* YCaCu$_{3}$S$_{4}$ in P-43m: r²SCAN electron band mass 0.28 m_0
* BiSbSe$_{2}$Te in R3m: r2SCAN+D4 electron band mass 0.13 m_0
* CdSnSCl2 in Cmcm: rev-vdW-DF2 electron band mass 0.45 m_0
* ordered FeSbSe$_{0.75}$S$_{0.25}$ in P1: MS-PBEl (remark: doubtful) electron band mass 1.80 m_0
* ordered Cs$_{0.25}$K$_{0.25}$Na$_{0.5}$MgBi in I4mm: TASK electron band mass 0.19 m_0
* ordered Mg$_{0.75}$Cd$_{0.25}$S$_{0.75}$Se$_{0.25}$ in Pmmm: HSE electron band mass 0.28 m_0
* CuLi$_{5}$O$_{4}$ in C2/m: mBJ electron band mass 1.38 m_0
* PtLaSbO$_{6}$ in P312: HSE (remark: doubtful) electron band mass 2.50 m_0